- YScN2 in C2/m: PBEsol volume per atom 12.8 A^3/atom
- Na4SeSO8 in F222: PBEsol volume per atom 13.4 A^3/atom